Calculated properties

HSE06 gives Cr3TaS8 (R-3m) (spins 120° order) a total magnetic moment per atom of 0.00 μ_B/atom.
PBEsol gives Fe2Mn (Fmmm) (+0.8% biaxial strain in the (001) plane) a total magnetic moment per atom of 1.67 μ_B/atom.
WC gives CrZr4N5 (R-3m) a total magnetic moment per atom of 0.20 μ_B/atom.
LDA gives MnTe (manganese telluride) (P4_2/mnm) (remark: not the ground state) a total magnetic moment per atom of 2.47 μ_B/atom.
HSE06 gives PtVSe4 (C2/m) (on the lattice of MnPtSe4) a total magnetic moment per atom of 0.25 μ_B/atom.
LDA+U predicts that MgCrSi4O10 (P4/ncc) has a total magnetic moment per atom of 0.25 μ_B/atom.
PBEsol gives LaCr2Si2 (I4/mmm) (remark: not the ground state; doubtful) a total magnetic moment per atom of 0.82 μ_B/atom.
LDA predicts that MnCoS3 (P2_1/m) has a total magnetic moment per atom of 0.45 μ_B/atom.
PBEsol+U predicts that Mg2GdAg (I4/mmm) (at 1.5 GPa) has a total magnetic moment per atom of 0.00 μ_B/atom.
mBEEF predicts that Ni2RhCr (F222) (+1.2% biaxial strain in the (001) plane) has a total magnetic moment per atom of 0.22 μ_B/atom.
PBEsol predicts that Zn3MnTe4 (R3m) (spins 120° spiral) has a total magnetic moment per atom of 0.00 μ_B/atom.
PBEsol gives DyNbO4 (dysprosium niobate) (C2/c) a total magnetic moment per atom of 0.83 μ_B/atom.
PBEsol predicts that MnGaGe (P4/nmm) has a total magnetic moment per atom of 0.57 μ_B/atom. In the lab, MnGaGe (P4/nmm) shows a saturation moment per atom of 0.553 μB (Cu2Sb type).
HSE06 predicts that TlFeCl6 (R-3) has a total magnetic moment per atom of 0.62 μ_B/atom.
LAK predicts that CrKTeO6 (P312) (at 5 GPa) has a total magnetic moment per atom of 0.11 μ_B/atom.
PBEsol predicts that NiIrCoTa (Pmmm) has a total magnetic moment per atom of 0.16 μ_B/atom.